parallel bilayer of GaSe-type AlSe on GaSe in AbbA CaaC stacking, bottom-up stacking notation, uppercase anions, strained into a commensurate 1×1 cell | rev-vdW-DF2 (remark: not checked against measurements; sensitive to the choice of valence shells) | relative energy with respect to AbbA BccB stacking -0.56 meV per unit cell | interlayer separation measured between the facing planes of atoms 3.242 Å
bilayer of GaSe-type GaInS2 (S-In-Ga-S from the bottom) on GaSe in AbbA CaaC stacking, bottom-up stacking notation, uppercase anions, strained into a commensurate 1×1 cell | rev-vdW-DF2 (remark: not checked against measurements; sensitive to the choice of valence shells) | relative energy with respect to AbbA BccB stacking -1.72 meV per unit cell | interlayer separation measured between the facing planes of atoms 3.093 Å
bilayer of GaSe-type Ga2SSe (S-Ga-Ga-Se from the bottom) midway between AbbA BccB and AbbA CaaC stacking, stacking listed bottom to top, anions in uppercase | optB86b-vdW (remark: not checked against measurements; sensitive to the choice of valence shells) | relative energy with respect to AbbA BccB stacking 15.57 meV per unit cell | interlayer separation measured between the facing planes of atoms 3.285 Å
a bilayer of GaSe-type In2SSe (S-In-In-Se from the bottom) with its upper layer shifted 5/6 of the cell's long diagonal from AbbA AbbA stacking, sites lettered from the bottom, anions in capitals, AbbA BccB is at 1/3 | r2SCAN+rVV10 (remark: not checked against measurements) | relative energy with respect to AbbA BccB stacking 55.02 meV per unit cell | interlayer separation measured between the facing planes of atoms 3.501 Å | potential step (top vacuum minus bottom vacuum) 350.7 mV
parallel bilayer of GaSe-type InTe midway between AbbA BccB and AbbA CaaC stacking, stacking listed bottom to top, anions in uppercase | HSE06-D3(BJ) on r2SCAN+rVV10 geometries (remark: not checked against measurements; sensitive to the layer spacing, which this method didn't relax) | relative energy with respect to AbbA BccB stacking 40.01 meV per unit cell
bilayer of GaSe-type In2SeTe (Se-In-In-Te from the bottom) on GaSe-type In2SeTe (Te-In-In-Se from the bottom) with its upper layer shifted 1/6 of the cell's long diagonal from AbbA AbbA stacking, sites lettered from the bottom, anions in capitals, AbbA BccB is at 1/3 | r2SCAN+rVV10 (remark: not checked against measurements) | relative energy with respect to AbbA BccB stacking 69.93 meV per unit cell | interlayer separation measured between the facing planes of atoms 3.553 Å | potential step (top vacuum minus bottom vacuum) 4.5 mV
a parallel bilayer of GaSe in AbbA AbbA stacking, at -2% biaxial strain, sites lettered from the bottom, anions in capitals | DFT-LDA (remark: not checked against measurements) | relative energy with respect to AbbA BccB stacking 51.16 meV per unit cell | interlayer separation measured between the facing planes of atoms 3.833 Å
bilayer of GaSe-type Ga2SSe (Se-Ga-Ga-S from the bottom) on GaS midway between AbbA BccB and AbbA CaaC stacking, bottom-up stacking notation, uppercase anions, strained into a commensurate 1×1 cell | optB86b-vdW (remark: not checked against measurements; sensitive to the choice of valence shells) | relative energy with respect to AbbA BccB stacking 11.47 meV per unit cell | interlayer separation measured between the facing planes of atoms 3.298 Å